Calculated properties

Calculations on Sr2AlTaO6 [I4/m] with PBE yield a calculated energy gap of 3.67 eV.